First-principles data

a Pca2_1 ZrO2 (111) slab in vacuum (6 cation layers) (polar axis c, with 1 × (OH⁻ added on the positive face and H⁺ added on the negative face), doped with 2 Gd for Zr and 1 O vacancy per 46 Å² cell, dopants in the outermost cation layer at the polarization's negative face) was studied in r2SCAN on r2SCAN+rVV10 geometries (remark: not checked against measurements; includes a lasting rearrangement of the host), where its solution energy relative to bixbyite Gd2O3 and monoclinic ZrO2 equals -0.465 eV per Gd.